Po(SeO3)2 [P-3] by r2SCAN+rVV10 → energy of formation -0.89 eV/atom
Cs2AuF [Pmmm] by r2SCAN → net moment 0.00 μB/atom
PbGaI5 [P4/n] by r2SCAN → volume 44.8 Å³/atom
Tl2PbZr2S4 [P-3m1] by r2SCAN+rVV10 → volume 25.4 Å³/atom